Crystal  Symmetry  Functional  Crystal density [g/cc]  ⟨d$_{NN}$⟩ [Å]  Lattice parameter a [Å]  Lattice parameter b [Å]  Lattice constant c [Å]  avg. 1NN shell distance (S site) [Å]
TaVS$_{5}$  Pmm2  DFT-PBE  3.073  2.207  4.457  14.23  6.684  2.318